Calculated properties

Crystal & Space group & Theory & Result \\
\hline
Mg2NbPt3Sb3 & Cc, monoclinic & DFT (r2SCAN) & theoretical least direct gap 0.51 eV; theoretical band gap with spin-orbit coupling 0.39 eV \\
Bi2Cl9Cs2Rb & P321, trigonal & hybrid DFT (HSE06) & theoretical least direct gap 3.93 eV; theoretical band gap with spin-orbit coupling 2.82 eV; theoretical least direct gap with spin-orbit coupling 2.97 eV \\
AsSe2 & C2/m, monoclinic & hybrid DFT (HSE06) & theoretical least direct gap 1.58 eV; theoretical band gap with spin-orbit coupling 1.09 eV \\
AlCr3S8V & R3m, rhombohedral & DFT (r2SCAN) & theoretical least direct gap 0.51 eV \\
Bi2K8Te & Immm, orthorhombic & hybrid DFT (HSE06) & theoretical least direct gap 0.79 eV; theoretical band gap with spin-orbit coupling 0.36 eV; theoretical least direct gap with spin-orbit coupling 0.43 eV \\
C7H14N2O4 & P-1, triclinic & hybrid DFT (HSE06) & theoretical least direct gap 5.99 eV; theoretical band gap with spin-orbit coupling 5.98 eV \\
Mn2O4Sn & Imma, orthorhombic & GW (G0W0@HSE06) & theoretical least direct gap 2.57 eV; theoretical band gap with spin-orbit coupling 2.27 eV; distance between the two spins' valence tops 1.20 eV; distance between the two spins' conduction bottoms 0.31 eV; quasiparticle weight at valence top 0.78; quasiparticle weight at conduction bottom 0.84 \\
CaGa3LaO7 & P21, monoclinic & hybrid DFT (HSE06) & theoretical least direct gap 5.02 eV; theoretical band gap with spin-orbit coupling 5.01 eV \\
MnO4W & C2/c, monoclinic & hybrid DFT (HSE06) & theoretical least direct gap 3.34 eV; theoretical band gap with spin-orbit coupling 3.24 eV \\
Na3AlF6 & Immm & DFT (r2SCAN) & theoretical least direct gap 7.03 eV \\
MnN6P2Pa & C2/c, monoclinic & hybrid DFT (HSE06) & theoretical least direct gap 2.35 eV; theoretical band gap with spin-orbit coupling 2.20 eV \\
CeCl2F4 & P2/m, monoclinic & hybrid DFT (HSE06) & theoretical least direct gap 0.50 eV \\